- WVS₃Se in P3m1: r2SCAN+D3(BJ)-ATM average DOS within approximately ±0.4 eV of the Fermi level 0.129 states/eV per atom, spin polarization near E_F -30.60 %, largest atomic spin magnetic moment 0.859 μ_B
- chalcopyrite copper aluminium ditelluride, (110) facet, 4.2 Å film: PBEsol average nearest-neighbor distance 2.542 angstrom, film thickness measured between the outermost atomic centers 3.059 angstrom, minimum nearest-neighbour distance 2.489 angstrom
- Ga₃Se₂S in Cm, freestanding sheet, 1 layer: PBE+D3(BJ) (remark: doubtful) direction-averaged hole mass m_h (harmonic mean) 2.291 m0
- yttrium platinum silicide YPt₂Si₂ in P4/nmm, (100) facet, 8.4 Å film: PBE workfunction 4.29 eV
- ZnCd₃TeSe₂S in Cm: PBE+D3 electron effective mass 0.07 m0
- CsRbBi2F8 in P2/m: SevenNet-0 (machine-learned potential) G_VRH 18.02 GPa, Young's modulus E in the Hill approximation 47.04 GPa, highest Γ-point phonon frequency of the simulation cell 410.8 1/cm
- ordered Sn₀.₃Ge₀.₄Si₀.₃ in Cm, neutral silicon vacancy (next to 1 Ge and 3 Si), 30-atom cell: r2SCAN mean outward relaxation of the nearest neighbours around the defect -0.530 angstrom, maximum host-atom displacement 2.098 angstrom
- HfSSe in P3m1, sheet, 1 layer: r2SCAN calculated band gap 1.05 eV
- scandium aluminum arsenide ScAlAs₂ in R-3m, sulfur atom occupying an arsenic lattice site, 25% S: PBE a-axis length 3.758 angstrom, unit cell dimension c 19.08 angstrom, mean dopant–neighbour distance over the 6 closest atoms 2.741 angstrom, ΔV_atom/V_atom -1.284 %
- K3PtO2 in P42/mnm: PBE a-axis length 6.272 angstrom, unit cell dimension c 7.131 angstrom, mass per unit volume 4.077 g/cc, average nearest-neighbor distance 2.339 angstrom, minimum nearest-neighbour distance 1.942 angstrom
- face-centered cubic elemental magnesium, (311) facet, 5.4 Å film: WC workfunction 3.77 eV [lab value: Mg (P63/mmc): work function = 3.7 eV (approximate value)]
- Ta₃GeSi₅ in C2, (001) facet, 13.3 Å film: r2SCAN average DOS within approximately ±0.2 eV of the Fermi level 0.593 states/eV per atom